Task: estimate the PBEsol result for BeCdSe<sub>2</sub> (space group Pmc2<sub>1</sub>).
Answer: lowest optical phonon at the zone centre (negative if imaginary) 41.93 cm⁻¹